Simulation summary

Within BEEF-vdW, Hf<sub>3</sub>Ni (space group Cmcm) is found to have a mean density of states in a window of roughly ±0.2 eV centred on E<sub>F</sub> of 1.154 states/eV per atom.

Mg<sub>4</sub>RuCu<sub>3</sub> (space group P4/mmm) was studied in LAK, where its mean density of states in a window of roughly ±0.2 eV centred on E<sub>F</sub> equals 0.314 states/eV per atom.

Within TM, ZrFePb<sub>2</sub>O<sub>6</sub> (space group Fm-3m) (at the lattice parameters of TiFePb<sub>2</sub>O<sub>6</sub>) is found to have a mean density of states in a window of roughly ±0.2 eV centred on E<sub>F</sub> of 0.353 states/eV per atom, an electron spin polarization in an energy window around E<sub>F</sub> of -100 % and a maximum spin magnetic moment on a single atom of 1.557 μ_B.

PdAu5Cu4 (space group Cmmm) was studied in DFT-PBEsol, where its mean density of states in a window of roughly ±0.2 eV centred on E<sub>F</sub> equals 0.280 states/eV per atom, its G<sub>VRH</sub> equals 45.30 GPa, its VRH Young's modulus equals 125.1 GPa, its Poisson's ratio (Hill) equals 0.381, its polycrystalline longitudinal elastic wave velocity v<sub>l</sub> equals 3.914 km s⁻¹ and its polycrystalline shear wave velocity equals 1.716 km s⁻¹.